Simulation summary

HSE run on m-zirconia, N_O, charge 0, spin 1/2, on the O site with 3 Zr at a mean 2.09 Å, about C1 symmetry, nucleus: Zr with 6 O at 2.07 to 2.28 Å and 1 N at 2.12 Å, 2.12 Å from the atom with the most spin (remark: this charge is never the stable one; the isotropic part is numerically unsure by about 3 MHz; the isotropic part lacks core polarization) finished: isotropic hyperfine parameter a for zirconium-91 = 13.4 MHz